Simulation summary

[MACE-MPA-0 (machine-learned potential)] GeO6Si2 [C2, monoclinic]: energy of mixing ΔE_mix (reference states: GeO2 and SiO2, both in space group P3221) = 8.072 meV atom⁻¹